Measurements on unstrained CsGeI3 (R3m) find a band gap of 1.53 eV. rhombohedral perovskite CsGeI<sub>3</sub> (under biaxial strain of +1% in the (11-20) plane) was studied in HSE06@PBE, where its computed E<sub>gap</sub> equals 1.12 eV.
Within PBE0+D3(BJ), indium scandium aluminum oxide (InScAl<sub>2</sub>O<sub>6</sub>) in P2<sub>1</sub>/c is found to have a computed E<sub>gap</sub> of 4.99 eV.